First-principles data

Within PBEsol ΔSCF on r2SCAN+rVV10 geometries, a surface Si atom (bonded to 2 O and C, and to O of the adsorbate; 1.8 Å below the adsorbate-free surface's top heavy atom) beside reacted hexafluoroacetylacetone (enol) (turned into C6H5F6O2 (with CH3 from the slab, on Si)) on amorphous SiO$_2$ bearing 4.1 silicon-bound CH$_3$ groups per square nanometer (coverage 0.69 per nm²) (remark: its lab check passed, but had no case like this; one small patch, and a learned potential made the glass; other products may be lower) is found to have a binding energy E$_b$ of the silicon 2p3/2 level with respect to the vacuum level of the surface without adsorbates (calibrated to one measured line) of 107.30 eV and a Si 2p3/2 core-level shift with respect to the substrate line of -0.54 eV.
Within r2SCAN ΔSCF on r2SCAN+rVV10 geometries, a surface Si atom (bonded to 3 Si, and to C of the adsorbate; 0.5 Å below the adsorbate-free surface's top heavy atom) beside reacted W(CO)6 (split into C5O5W (on Si) and CO (on Si)) on bare Si(100), with buckled dimers (p(2×2)) (coverage 0.85 per nm²) (remark: its lab check passed, but had no case like this; other products may be lower) is found to have a binding energy E$_b$ of the silicon 2p3/2 level with respect to the vacuum level of the surface without adsorbates (calibrated to one measured line) of 105.28 eV, a Si 2p3/2 core-level shift with respect to the substrate line of 1.04 eV, an initial-state Si 2p3/2 chemical shift referenced to the substrate signal of 0.82 eV and a final-state relaxation term in BE(Si 2p3/2) − BE(substrate Si 2p3/2) of 0.22 eV.
A surface Si atom (bonded to 4 Ni and Si, and to Zn of the adsorbate; 0.1 Å above the adsorbate-free surface's top heavy atom; one of 2 alike) beside intact adsorbed ZnMe2 on bare NiSi(010), in the setting Pnma, whose b is the shortest axis (coverage 0.89 per nm²) was studied in r2SCAN ΔSCF on r2SCAN+rVV10 geometries (remark: its lab check passed, but had no case like this; the thin slab distorts; the surface is metastable, as it has a lower form; at best metastable, as a reacted form is lower), where its Si 2p3/2 binding energy (referenced to the Fermi level, calibrated to one measured line) equals 98.94 eV, its Si 2p3/2 core-level shift with respect to the substrate line equals -0.63 eV, its initial-state Si 2p3/2 chemical shift referenced to the substrate signal equals -0.34 eV and its final-state relaxation term in BE(Si 2p3/2) − BE(substrate Si 2p3/2) equals -0.29 eV.
A surface Si atom (bonded to 4 Co and 3 Si, and to W of the adsorbate; 1.6 Å below the adsorbate-free surface's top heavy atom) beside reacted WCl5 (split into Cl2W (on Co and Si), 2 × Cl (on Si) and Cl (on Co and Si)) on clean CoSi$_2$(111) surface with Si–Co–Si trilayer termination (coverage 0.91 per nm²) was studied in r2SCAN ΔSCF on r2SCAN+rVV10 geometries (remark: its lab check passed, but had no case like this; other products may be lower), where its Si 2p3/2 binding energy (referenced to the Fermi level, calibrated to one measured line) equals 99.35 eV, its Si 2p3/2 core-level shift with respect to the substrate line equals -0.04 eV, its initial-state Si 2p3/2 chemical shift referenced to the substrate signal equals 0.01 eV and its final-state relaxation term in BE(Si 2p3/2) − BE(substrate Si 2p3/2) equals -0.05 eV.